Simulation summary

1. GeSi2C2Sn in P3m1, neutral Cu(i), 24-atom simulation cell: PBEsol density of states within about 0.4 eV of the Fermi level 0.173 states/eV per atom